Calculated properties

We ran PET-OMAD-S (machine-learned potential) on ZrMo5 (Cmmm) and found that its G_VRH is 75.84 GPa, its polycrystalline Young's modulus (Hill) is 203.8 GPa, its polycrystalline Poisson's ratio ν (Hill average) is 0.344, its polycrystalline longitudinal sound velocity is 5.687 km s⁻¹, its transverse sound velocity v_t of the polycrystalline aggregate is 2.776 km s⁻¹ and its Debye temperature from elastic constants is 368.0 K.
We ran GGA-PBEsol on monoclinic KTlPbI4 (Cm) and found that its G_VRH is 6.71 GPa, its polycrystalline Young's modulus (Hill) is 17.03 GPa, its highest Gamma-point phonon wavenumber of the calculated cell is 106.8 cm^-1, its enthalpy of mixing ΔH_mix from the C2/m end members Tl2PbI4 and K2PbI4 is 0.084 meV atom⁻¹, its polycrystalline Poisson's ratio ν (Hill average) is 0.269 and its polycrystalline longitudinal sound velocity is 1.972 km s⁻¹.
When rhombohedral Cd3PbSe4 (R3m) is calculated with SevenNet-0 (machine-learned potential), the G_VRH is 8.80 GPa, the polycrystalline Young's modulus (Hill) is 24.52 GPa, the elastic constant C11 is 52.22 GPa, the elastic constant C12 is 31.61 GPa, the elastic constant C13 is 28.99 GPa and the elastic constant C33 is 62.93 GPa.
We ran PET-OMat-S (machine-learned potential) on tetragonal Nb4Mn (I4/m) and found that its G_VRH is 28.03 GPa, its polycrystalline Young's modulus (Hill) is 79.91 GPa, its elastic constant C11 is 222.3 GPa, its elastic constant C12 is 166.0 GPa, its elastic constant C13 is 139.9 GPa and its elastic constant C33 is 269.4 GPa.
When CsRb2LuI6 (R3) is calculated with PET-MAD-S 1.6+D3(BJ) (machine-learned potential), the G_VRH is 2.69 GPa, the polycrystalline Young's modulus (Hill) is 7.41 GPa, the elastic constant C11 is 17.48 GPa, the elastic constant C12 is 11.09 GPa, the elastic constant C13 is 8.82 GPa and the elastic constant C33 is 8.84 GPa.
We ran r²SCAN on GaAl5P3Bi3 (Pmm2) and found that its G_VRH is 35.86 GPa, its polycrystalline Young's modulus (Hill) is 89.84 GPa, its polycrystalline Poisson's ratio ν (Hill average) is 0.253, its polycrystalline longitudinal sound velocity is 4.651 km s⁻¹, its transverse sound velocity v_t of the polycrystalline aggregate is 2.676 km s⁻¹ and its Debye temperature from elastic constants is 300.4 K.
When orthorhombic CaMoO4 (calcium molybdenum oxide) (Cmcm) is calculated with GGA-PBEsol, the G_VRH is 20.57 GPa, the polycrystalline Young's modulus (Hill) is 54.70 GPa, the polycrystalline Poisson's ratio ν (Hill average) is 0.330, the polycrystalline longitudinal sound velocity is 4.601 km s⁻¹ and the transverse sound velocity v_t of the polycrystalline aggregate is 2.319 km s⁻¹. Measurements on CaMoO4 (I41/a) find a Young's modulus of 103 GPa and a transverse speed of sound of 3.06 km/s (293 K, Hill average from single-crystal elastic constants). Measurements on CaMoO4 (tetragonal, I41/a) find a shear modulus of 40 GPa (single crystal, 298 K, Hill average of single-crystal constants, adiabatic, ultrasonic pulse), a Poisson's ratio of 0.286 (single crystal, 298 K, Hill average of single-crystal constants, adiabatic, ultrasonic pulse) and a longitudinal speed of sound of 5.601 km/s (single crystal, 298 K, Hill average of single-crystal constants, adiabatic, ultrasonic pulse).
When orthorhombic ordered InP0.8As0.2 (Imm2) is calculated with PET-OMat-S+D3(BJ) (machine-learned potential), the G_VRH is 29.48 GPa, the polycrystalline Young's modulus (Hill) is 76.30 GPa, the polycrystalline Poisson's ratio ν (Hill average) is 0.294, the Vickers hardness (empirical model) is 4.451 GPa, the polycrystalline longitudinal sound velocity is 4.537 km s⁻¹ and the transverse sound velocity v_t of the polycrystalline aggregate is 2.450 km s⁻¹.
We ran PET-OMAD-S (machine-learned potential) on B2 MgY (Pm-3m) and found that its G_VRH is 21.43 GPa, its polycrystalline Young's modulus (Hill) is 54.71 GPa, its elastic constant C11 is 51.55 GPa, its elastic constant C12 is 35.35 GPa, its elastic constant C44 is 40.14 GPa and its polycrystalline Poisson's ratio ν (Hill average) is 0.276. In the lab, MgY (Pm-3m) shows a shear modulus of 26.8 GPa (Voigt average from measured stiffnesses), a C11 of 53.3 GPa, a C12 of 36.4 GPa and a C44 of 39 GPa.
We ran PET-OMAD-S (machine-learned potential) on ZrAl3 (R-3m) and found that its G_VRH is 58.39 GPa, its polycrystalline Young's modulus (Hill) is 145.5 GPa, its elastic constant C11 is 180.5 GPa, its elastic constant C12 is 57.24 GPa, its elastic constant C13 is 48.83 GPa and its elastic constant C33 is 188.1 GPa. In the lab, ZrAl3 (tetragonal, I4/mmm) shows a Young's modulus of 196 GPa.
We ran MACE-MPA-0 (machine-learned potential) on orthorhombic Ir4Ni (Immm) and found that its G_VRH is 170.9 GPa, its polycrystalline Young's modulus (Hill) is 444.6 GPa, its polycrystalline Poisson's ratio ν (Hill average) is 0.301, its polycrystalline longitudinal sound velocity is 5.493 km s⁻¹, its transverse sound velocity v_t of the polycrystalline aggregate is 2.933 km s⁻¹ and its Debye temperature from elastic constants is 406.4 K.
We ran MACE-MPA-0 (machine-learned potential) on monoclinic ordered Cd0.75Zn0.25Se0.75Te0.25 (Cm) and found that its G_VRH is 15.30 GPa, its polycrystalline Young's modulus (Hill) is 40.81 GPa, its polycrystalline Poisson's ratio ν (Hill average) is 0.334, its polycrystalline longitudinal sound velocity is 3.401 km s⁻¹, its transverse sound velocity v_t of the polycrystalline aggregate is 1.699 km s⁻¹ and its Debye temperature from elastic constants is 182.6 K.